DFT results

At the DFT (r2SCAN) level, Pb₃CdSe₄ in P4/mmm ([110] axis strained uniaxially by -1.5%) shows an energy relative to the unstrained cell of 2.566 meV/atom and a uniaxial stress, positive in tension of -1.914 GPa. According to rVV10, C₆Br₆ in P2₁/c (+0.75% isotropic strain within the (100) plane) has a volume of 21 Å³ per atom. According to PET-MAD-S 1.6 (machine-learned potential), Al₆N₃As₂P in Cm has a bulk modulus of 124 GPa. According to DFT (r2SCAN), Nb₁₂InAl₃ in Pmmm (under uniaxial strain of +1.5% in the [010] direction, other dimensions fixed) has a calculated band gap of 0.0 eV. According to rVV10, C₂H₉N₄S₄P in Cc has a mean distance from the S site to its first shell of neighbours of 1.868 Å. According to DFT (PBEsol), Ni₃CuO in Pm3̄m has a bulk modulus of 201 GPa. At the PET-OMat-S (machine-learned potential) level, Ta₂Cr₃Cu in R3̄m shows a bulk modulus of 215 GPa. According to vdW-DF2, TiNbMoCu in Pmmm has a volume of 17 Å³ per atom. According to MEAM (force field), Co7Al in Fm-3m has a longitudinal speed of sound in a polycrystal of 6.254 km/s, a transverse speed of sound in a polycrystal of 3.049 km/s and an elastic Debye temperature of 446.3 K. At the DFT (r2SCAN) level, TiNb4Mo5 in P4/mmm (remark: doubtful) shows a density of states within about 0.2 eV of the Fermi level of 0.834 states/eV per atom. At the rVV10 level, C₂₆H₂₀N₂O₄Se₄ in C2/c shows a mean electron mass of 2.33 electron masses. At the DFT (PBEsol) level, Li3PdGa2Al3 in P-62m (remark: doubtful) shows a density of states within about 0.2 eV of the Fermi level of 0.282 states/eV per atom. At the SevenNet-0 (machine-learned potential) level, Sn₂LaTaO₆ in R3̄ shows a volume of 16 Å³ per atom. At the DFT (r2SCAN) level, Y₂C₃N₆ in C2/m (-1.2% isotropic strain within the (001) plane) shows a volume of 12 Å³ per atom. According to PET-OMat-S (machine-learned potential), NaTlIn₂Cl₄ in P2/m has an energy of formation of -1.2 eV per atom. At the Stillinger-Weber (force field) level, Cd₅Zn₂Se₇ in R3m shows a volume of 26 Å³ per atom. At the optPBE-vdW level, Ni₂Fe in P2/m (shear strain of +3.6% between the [010] and [001] directions) shows a density of states within about 0.2 eV of the Fermi level of 0.914 states/eV per atom, a spin polarisation near the Fermi level of -62.42 % and a largest spin moment on one atom of 2.571 μB. According to TASK, Hg₃Mn₃Se₂Te₄ in P3m1 has a net moment of 1.2 μB per atom. According to SevenNet-l3i5 (machine-learned potential), Fe3Pt2Pd5 in P4/mmm has a bulk modulus of 193 GPa. According to DFT (r2SCAN), Ba₂MnMoO₆ in Fm3̄m (at a pressure of 10 GPa) (remark: doubtful) has a calculated band gap of 0.0 eV. According to optB88-vdW, BaRhIrSn2 in I-4m2 has a calculated band gap of 0.0 eV. According to DFT (r2SCAN), VAu in P4/mmm has an elastic constant C33 of 242.7 GPa, an elastic constant C44 of 106.9 GPa, a Poisson's ratio (Hill average) of 0.365, a longitudinal speed of sound in a polycrystal of 4.459 km/s, a transverse speed of sound in a polycrystal of 2.058 km/s and an elastic Debye temperature of 278.5 K. According to WC, CrPd₃ in I4/mmm (biaxially strained by -2.4% in the (001) plane, cell otherwise fixed) has a calculated band gap of 0.0 eV. According to DFT (r2SCAN), Ru4NiAl5 in C2/m (+3% uniaxial strain along [010]) has a longest distance from Al to its first shell of neighbours of 3.032 Å and a mean transverse strain of -0.677 %.